{"compound": "CdIn₁₀SnTe₁₂Se₆", "space_group": "#1", "method": "HSE06 hybrid DFT", "calculated electronic band gap [eV]": 1.37}
{"compound": "Ge₂Ta₄N₃", "space_group": "#187", "method": "r2SCAN meta-GGA", "E_form [eV/atom]": -0.75}
{"compound": "HgCd₂F₆", "space_group": "#151", "method": "DD-RSH-CAM with spin-orbit coupling", "calculated smallest vertical gap relative to the band gap Eg, both from DD-RSH-CAM [eV]": 0.01}
{"compound": "HgSnSCl₂", "space_group": "#63", "method": "r2SCAN meta-GGA", "B0 [GPa]": 34}